Computed values

crystal; symmetry; theory; ΔHf [eV per atom]
monoclinic Ba5Mg; C2/m, No. 12; DFT (PBEsol); 0.00
In7GaSe8; Cm; r2SCAN+D3(BJ); -0.66
monoclinic Ta3WB4; Cm, No. 8; RPA@r2SCAN; -0.74
monoclinic Fr5BrClI3; Cm, No. 8; SOGGA; -1.67